Simulation summary

r2SCAN meta-GGA predicts that Sc2PdPtGa4 (space group Amm2) has a ratio of absorption cross-section to particle volume for a small sphere suspended in water at wavelengths of 400 to 700 nm of 16 μm²/μm³ and a ratio of absorption cross-section to particle volume for a small sphere suspended in water at wavelengths of 700 to 1350 nm of 5.5 μm²/μm³. r2SCAN meta-GGA gives tetragonal Sr2Pd4ZnGa3 (space group P-4m2) a ratio of absorption cross-section to particle volume for a small sphere suspended in water at wavelengths of 400 to 700 nm of 33 μm²/μm³ and a ratio of absorption cross-section to particle volume for a small sphere suspended in water at wavelengths of 700 to 1350 nm of 4.1 μm²/μm³. r2SCAN meta-GGA gives monoclinic Mg8Cu2Ag (space group C2/m) a ratio of absorption cross-section to particle volume for a small sphere suspended in water at wavelengths of 400 to 700 nm of 7.6 μm²/μm³ and a ratio of absorption cross-section to particle volume for a small sphere suspended in water at wavelengths of 700 to 1350 nm of 2.4 μm²/μm³. r2SCAN meta-GGA predicts that tetragonal Sr2YPt4Ge3 (space group P-4m2) has a ratio of absorption cross-section to particle volume for a small sphere suspended in water at wavelengths of 400 to 700 nm of 20 μm²/μm³ and a ratio of absorption cross-section to particle volume for a small sphere suspended in water at wavelengths of 700 to 1350 nm of 8.9 μm²/μm³. r2SCAN meta-GGA gives orthorhombic La2ScNiIr2Sn3 (space group Amm2) a ratio of absorption cross-section to particle volume for a small sphere suspended in water at wavelengths of 400 to 700 nm of 12 μm²/μm³ and a ratio of absorption cross-section to particle volume for a small sphere suspended in water at wavelengths of 700 to 1350 nm of 4.0 μm²/μm³. r2SCAN meta-GGA predicts that triclinic Au8In2Bi (space group P-1) has a ratio of absorption cross-section to particle volume for a small sphere suspended in water at wavelengths of 400 to 700 nm of 17 μm²/μm³ and a ratio of absorption cross-section to particle volume for a small sphere suspended in water at wavelengths of 700 to 1350 nm of 2.7 μm²/μm³. r2SCAN meta-GGA predicts that Ca3Ni3Cu (space group Cmcm) has a ratio of absorption cross-section to particle volume for a small sphere suspended in water at wavelengths of 400 to 700 nm of 20 μm²/μm³ and a ratio of absorption cross-section to particle volume for a small sphere suspended in water at wavelengths of 700 to 1350 nm of 6.5 μm²/μm³. r2SCAN meta-GGA predicts that orthorhombic CaTa4N6 (space group Cmcm) has a ratio of absorption cross-section to particle volume for a small sphere suspended in water at wavelengths of 400 to 700 nm of 20 μm²/μm³ and a ratio of absorption cross-section to particle volume for a small sphere suspended in water at wavelengths of 700 to 1350 nm of 4.0 μm²/μm³. r2SCAN meta-GGA gives YScIrCu (space group F-43m) a ratio of absorption cross-section to particle volume for a small sphere suspended in water at wavelengths of 400 to 700 nm of 21 μm²/μm³ and a ratio of absorption cross-section to particle volume for a small sphere suspended in water at wavelengths of 700 to 1350 nm of 8.6 μm²/μm³. r2SCAN meta-GGA predicts that rhombohedral Hf2Be17 (space group R-3m) has a ratio of absorption cross-section to particle volume for a small sphere suspended in water at wavelengths of 400 to 700 nm of 14 μm²/μm³ and a ratio of absorption cross-section to particle volume for a small sphere suspended in water at wavelengths of 700 to 1350 nm of 5.9 μm²/μm³. r2SCAN meta-GGA gives YNi2B2C (space group I4/mmm) a ratio of absorption cross-section to particle volume for a small sphere suspended in water at wavelengths of 400 to 700 nm of 17 μm²/μm³ and a ratio of absorption cross-section to particle volume for a small sphere suspended in water at wavelengths of 700 to 1350 nm of 6.9 μm²/μm³. r2SCAN meta-GGA predicts that orthorhombic Sc6AuAl5 (space group Cmmm) has a ratio of absorption cross-section to particle volume for a small sphere suspended in water at wavelengths of 400 to 700 nm of 16 μm²/μm³ and a ratio of absorption cross-section to particle volume for a small sphere suspended in water at wavelengths of 700 to 1350 nm of 4.2 μm²/μm³. r2SCAN meta-GGA predicts that tetragonal Cu2Au6Al (space group P42/mnm) has a ratio of absorption cross-section to particle volume for a small sphere suspended in water at wavelengths of 400 to 700 nm of 27 μm²/μm³ and a ratio of absorption cross-section to particle volume for a small sphere suspended in water at wavelengths of 700 to 1350 nm of 1.7 μm²/μm³. r2SCAN meta-GGA predicts that orthorhombic La2Pd2Ga (space group Immm) has a ratio of absorption cross-section to particle volume for a small sphere suspended in water at wavelengths of 400 to 700 nm of 20 μm²/μm³ and a ratio of absorption cross-section to particle volume for a small sphere suspended in water at wavelengths of 700 to 1350 nm of 5.2 μm²/μm³. r2SCAN meta-GGA gives tetragonal ScZr2Ni3 (space group P4/mmm) a ratio of absorption cross-section to particle volume for a small sphere suspended in water at wavelengths of 400 to 700 nm of 17 μm²/μm³ and a ratio of absorption cross-section to particle volume for a small sphere suspended in water at wavelengths of 700 to 1350 nm of 8.0 μm²/μm³. r2SCAN meta-GGA gives orthorhombic MgIrAuZn (space group Pmmm) a ratio of absorption cross-section to particle volume for a small sphere suspended in water at wavelengths of 400 to 700 nm of 17 μm²/μm³ and a ratio of absorption cross-section to particle volume for a small sphere suspended in water at wavelengths of 700 to 1350 nm of 5.9 μm²/μm³.